Simulation summary

HISS predicts that an O vacancy with added Cl near the interface of SiO2 on Si(001) (model 2) (0.8 Å into the Si from interface 1) (remark: one site in one model; the passivant doesn't stay bonded at the defect; its rebonding leaves an atom further out short of a bond; its depth differs with its charge; not checked against measurements) has a binding energy Eb referenced to an isolated Cl atom, positive for a bound state, with the defect charge unchanged at 0 of 1.48 eV.
r2SCAN+rVV10//rev-vdW-DF2 predicts that splitting of chemisorbed CH2CH into adsorbed CH2C and a hydrogen adatom on Al-terminated NiAl(100) (remark: the same calculation in rev-vdW-DF2 missed its lab check) has an ETS − EIS, with the adsorbed reactant as initial state of 1.47 eV.
DFT-HSE06 gives Pb on Hf's site in monoclinic HfO2 (space group P21/c) (charge +1, spin 1/2, about C1 symmetry, nucleus: O with 3 Hf at 2.05 to 2.13 Å, 2.66 Å from the atom with the most spin) (remark: the sign means little, as η is near 1) an oxygen-17 quadrupole coupling constant (QCC) of 0.54 MHz and an asymmetry of the EFG tensor of 0.98.
harmonic transition-state theory on r2SCAN+rVV10//rev-vdW-DF2 gives the C54-TiSi2(111) surface step SiH3Cl(a) → SiH2Cl(a) + H(a) (Si-terminated, 1.7 C6H6/nm² preadsorbed) (surface cell area 1.82 nm²) (remark: the same calculation in rev-vdW-DF2 missed its lab check on clean surfaces' barriers; a pose with a barely broken bond is lower; an adsorbed state may be short-lived) a log10 k_fwd (s⁻¹) at 200 °C of 12.3, a log10 k_fwd (s⁻¹) at 300 °C of 12.4 and a log10 k_fwd (s⁻¹) at 400 °C of 12.5.
r2SCAN+rVV10 predicts that the etch step (*O)3Si(OCH3) + HF(g) → (*O)2SiF(OCH3) + *OH (HF breaking the Si-O back bond) on α-cristobalite SiO2(101) at a single-silanol coverage of 4.9 groups/nm² (1.63 nm² surface cell) (remark: the product has a lower form) has a calculated Eg of the thin slab with adsorbed products, surface states included of 6.58 eV.
r2SCAN-D4/SMD//B3LYP-D4 with no outer waters gives complex formation in water (HPO4²⁻ + [Mo(H2O)6]³⁺ ⇌ [Mo(HPO4)(H2O)5]⁺ + H2O) (ligand, in any protonation state: phosphate) (remark: the same calculation in ωB97M-V/SMD missed its lab check; the method's mean absolute error on like measurements is 10.1 log units) a log₁₀ K_bind (25 °C) of 25.7.
DFT-HSE06 gives C_O near the a-Al2O3/a-InGa3Zn2O8 interface (within non-crystalline InGa3Zn2O8, 5.9 Å from interface no. 1) (remark: one site in one model; shallow levels aren't counted; includes a wider rearrangement of the stack) a lowest-formation-energy charge state across the whole amorphous InGa3Zn2O8 band gap of 6 e.
HSE06 on r2SCAN geometries gives an In atom (bonded to 6 O; 3.88 Å from the defect) at interstitial H (charge -1; as H on metal; nearest metals Zn at 1.6 Å, Zn at 1.7 Å, In at 2.9 Å, In at 3.3 Å and Zn at 3.6 Å) in amorphous oxide of In and Zn in the atomic ratio 2:1 (remark: such values missed their lab check, which had only other elements; a learned potential made the glass; usually not the lowest form at this charge; includes a lasting rearrangement of the glass) a C_Q(¹¹⁵In) of 116 MHz.
r2SCAN+rVV10 gives a 6-atom Nb cluster on Rh(111) (lowest form found, unreacted with the surface) (remark: this method missed its lab check; the program warned about an electronic state; the slab's magnetism may be an artefact) a dissociation energy for loss of one atom as an isolated adatom of -0.23 eV.
r2SCAN on r2SCAN+rVV10 geometries predicts that intact adsorbed HF on AlN(0001) slab with three F adatoms per four first-layer Al atoms (surface concentration Γ = 1.00 nm⁻²) (remark: the slab has an unscreened polarization field; partly dissociated, with a bond stretched by over 18%; a bond of the surface opens) has an adsorption-induced vacuum level shift ΔE_vac (relative to the surface without adsorbate) of 0.60 eV.
DFT-r2SCAN predicts that the germanium–germanium complex (Ge_Si–Ge_Si) in beta-silicon nitride (total magnetic moment 1 μB for q = -1 and 0 μB for q = -2, metastable configuration at q = -2) (remark: one charge is never the lowest (negative U); such values missed their lab check) has a 0 K emission peak width (FWHM) for capture of a VBM hole by the -2 charge state of 0.63 eV.
LAK on r2SCAN geometries predicts that an O atom (bonded to 1 In, 2 Ga and 1 Zn; 2.91 Å from the defect) at interstitial H (charge -1; as H on metal; nearest metals Ga at 1.6 Å, Zn at 2.4 Å, Ga at 2.8 Å, Zn at 2.9 Å and Ga at 3.0 Å) in a-In–Ga–Zn–O with cation ratio In:Ga:Zn = 1:4:1 (remark: such values missed their lab check; a learned potential made the glass; usually not the lowest form at this charge) has a ¹⁷O quadrupolar coupling constant C_Q of 3.29 MHz.
DFT-HSE06 gives an O vacancy near the interface of a Hf0.5Zr0.5O2 and SiO2 bilayer on Si(001), Hf0.5Zr0.5O2 outermost (1.1 Å into the amorphous Hf0.5Zr0.5O2 from interface 2, the first interface of SiO2 with Hf0.5Zr0.5O2, at a site bonded to 1 Hf + 2 Zr) (remark: one site in one model) a total spin moment in charge state 0 of 0.00 μB and a smallest Hf-Zr spacing across the vacancy for defect charge 0 of 3.27 Å.
HSE06-D3(BJ)//r2SCAN+rVV10 predicts that the etch step Cl2(g) → Cl (on a further I) + Cl (on the site's own Ge), with none of the surface's bonds parted, and I-I formed (the first reaction of Cl2 near the Ge-Ge dimer bond of (*Ge)2(*GeI)GeI) on Ge(100)-(2×1):I with one I on each dimer atom (1.28 nm² surface cell) (remark: not checked against measurements) has a ΔE_ads before reaction (negative if bound) of -0.26 eV and a reaction energy with the separated reactants as the zero of energy of 0.36 eV.
HSE06 on r2SCAN geometries gives an O atom (bonded to 3 Ga at 1.88 to 1.90 Å) in amorphous Ga2O3 (no defects, quench #6) (remark: such values missed their lab check; a learned potential made the glass) a ¹⁷O quadrupolar coupling constant C_Q of 4.73 MHz.
PBEsol at r2SCAN's lattice gives the aluminum–hafnium complex (Al_La–Hf_La) in A-lanthanum oxide (charge +1, C1 but nearly Cs symmetry, local vibrational mode: the 2nd highest of 5, mainly a stretch of O-Al) (remark: its lab check passed, but had no case like this) a harmonic vibrational frequency of 663 1/cm.
LAK on r2SCAN geometries predicts that an In atom (bonded to 7 O; 3.94 Å from the defect) at an O vacancy (charge +2; the missing O was bonded to 4 In; nearest metals In at 2.3 Å, In at 2.3 Å, In at 2.5 Å, In at 2.7 Å and Ga at 3.8 Å) in amorphous In-Ga oxide (In:Ga = 2:1) (remark: such values missed their lab check, which had only other elements; a learned potential made the glass) has a C_Q(¹¹⁵In) of -266 MHz.
DFT-r2SCAN predicts that a silicon atom occupying a hafnium lattice site in HZO (space group Pc, no. 7) (total magnetic moment 0 μB for q = 0 and 1 μB for q = -1, metastable configuration at q = -1) (remark: it has rearranged away from the named sites; such values missed their lab check) has an energy released on relaxing charge state 0 from the equilibrium geometry of charge state -1 to its own of 1.00 eV, a Huang–Rhys factor on the q = 0 potential energy surface, starting from the q = -1 structure of 24, an energy of the effective phonon mode at charge 0, 1D configuration coordinate for the 0/-1 transition of 36 meV and an energy of the effective phonon mode at charge -1, 1D configuration coordinate for the 0/-1 transition of 32 meV.
LC-ωPBE-D3(BJ)/SMD//B3LYP-D4 gives the wet-etch step in which aqueous OH⁻ and N(CH3)4⁺ together break the Ge-Si bond of the SiGe model Ge(OH)3-SiH3 (3 additional explicit water molecules, 1 M preassociated etchant, associative pathway) (remark: this method missed its lab check) a relative free energy of the product complex (PC) at 25 °C, with the sum of the isolated reactants set to zero of -25.7 kJ/mol.
DFT-r2SCAN gives an ordered alloy with nitrogen at a site fraction x = 1/16 on the silicon sublattice of silicon (space group Fd-3m, no. 227) (neutral Si15N supercell, space group R3m, (111)[11-2] shear, all other stress components relaxed) (remark: the cell distorts with no load, and only one orientation of that was followed) a bond length d of the most stretched Si–Si pair at a shear strain of 0% of 2.342 Å, a bond length d of the most stretched Si–Si pair at a shear strain of 1.4% of 2.343 Å, a bond length d of the most stretched Si–Si pair at a shear strain of 3.5% of 2.344 Å, a bond length d of the most stretched Si–Si pair at a shear strain of 7% of 2.348 Å, a bond length d of the most stretched Si–Si pair at a shear strain of 10.5% of 2.355 Å and a bond length d of the most stretched Si–Si pair at a shear strain of 12.2% of 2.359 Å.
B3LYP-D4/C-PCM predicts that Int-2 in the acidic hydrolytic breaking of the germanium–oxygen bond of Ge(OH)3–OGe(OH)3 (cluster model for GeO2) with aqueous H3O⁺ (1 further explicit water, etchant at 1 mol/L, associative path; at this point: adduct) has a distance between the central Ge and the leaving O of 1.945 Å.
PBEsol ΔSCF on r2SCAN+rVV10 geometries gives a surface Cu atom (bonded to 9 Cu, and to Al of the adsorbate; level with the adsorbate-free surface's top heavy atom; one of 3 alike) beside intact adsorbed AlMe on uncovered (111) face of copper (surface concentration Γ = 1.14 nm⁻²) (remark: its lab check passed, but had no case like this) a BE(Cu 2p3/2) relative to the Fermi edge with single-line experimental calibration of 932.98 eV and a Cu 2p3/2 binding energy shift relative to the substrate peak of 0.17 eV.
harmonic transition-state theory on r2SCAN+rVV10//rev-vdW-DF2 predicts that the reaction SiH3N(CH3)2* → N(CH3)2* + SiH3* on Si-terminated tetragonal MoSi2(112) precovered with 8.1 CO per nm² (1.24 nm² cell) (remark: the same calculation in rev-vdW-DF2 missed its lab check on clean surfaces' barriers; the layer has a lower arrangement that the search missed; the surface itself rearranges; counts from the reactant's rearranged layer; the top may be too high, as its layer is in a higher form than the reactant's; may include a further rebuilding of the surface; may be too fast, as any rise to the separated fragments isn't counted) has a log10 of the reactive sticking probability at 300 °C, assuming no blocking by the layer of -23.2.
ωB97M-V/SMD//B3LYP-D4 predicts that the transition state of the first step of aqueous silicon–nitrogen bond cleavage by H2F3⁻ in the silicon nitride model compound Si(NH2)F2–NHSiH3 (3 further explicit waters, etchant at 1 mol/L, associative path; at this point: Si-F forms and H transfer) has a bond order (Wiberg) of the Si–N linkage to the departing fragment of 0.81, an intrinsic atomic orbital partial charge on the central silicon atom of 1.94 e, an IAO charge on the leaving N of -1.20 e and a forming-bond Si–F Wiberg index of 0.12.